GFN1-xTB (tight binding) predicts that hexagonal-diamond Ge (+2.4% biaxial strain in the (0001) plane) has a strain energy E$_s$ of 11.69 meV per atom and a mean biaxial stress (tension positive) of 2.994 GPa. r²SCAN gives Mg$_3$S$_2$Se$_4$Zn$_3$ (Cm) (+1% uniaxial strain along [010]) a strain energy E$_s$ of 0.479 meV per atom and a uniaxial stress (tension positive) of 0.653 GPa.